r²SCAN gives Sb substituting for In at the (110) antiphase boundary in cubic InP (space group F-43m) (after a lateral shift from the ideal structure, charge state 0) (remark: not checked against measurements; the reference site may not be converged) a segregation energy (on the site nearest the fault plane, negative if bound) of -0.496 eV.
PBEsol on HSE06 geometries predicts that a Si dangling bond (backed by two Si and one O) with As in place of the Si (charge 0; 0.5 Å into the Si from the Si/SiO2 interface at the channel's upper face; nearest its centre are As at 0.0 Å, O at 1.8 Å and Si at 2.4 Å) in a stack of HfO2/SiO2 on a (001)-oriented silicon substrate (remark: atoms' shifts narrowly missed their lab check; one small model of the interface) has an initial-state O 1s binding-energy shift caused by the defect (one atom 3.6 Å from the defect's centre) of 0.01 eV, an initial-state Si 2p binding-energy shift caused by the defect (one atom 3.7 Å from the defect's centre) of 0.01 eV, an initial-state Si 2p binding-energy shift caused by the defect (mean over 2 atoms 3.8 Å from the defect's centre) of 0.02 eV, an initial-state Si 2p binding-energy shift caused by the defect (mean over 4 atoms 3.9 Å from the defect's centre) of 0.01 eV and an initial-state O 1s binding-energy shift caused by the defect (one atom 3.9 Å from the defect's centre) of 0.01 eV.
optB88-vdW//rev-vdW-DF2 gives the reaction AlH2(dmap)* → AlH2* + dmap* on Al-terminated θ-CuAl2(001) (dmap: 1-dimethylamino-2-propoxide) (remark: the same calculation in rev-vdW-DF2 missed its lab check; DFT didn't follow the whole path) an activation barrier from the adsorbed reactant of 1.21 eV and an energy of the transition state relative to the gas-phase reactant of -1.08 eV.
PBE0-D3(BJ)/SMD//B3LYP-D4 with 12 explicit outer waters predicts that the aqueous equilibrium [WO4]²⁻ + C2H4O2 + H2O ⇌ [WO2(C2H3O2)(OH)3]²⁻ (ligand, in any protonation state: acetate) (remark: not checked against measurements, and ωB97M-V/SMD's mean absolute error on binding constants is 1.8 log units) has a log10 of the equilibrium constant at 25 °C of -6.1.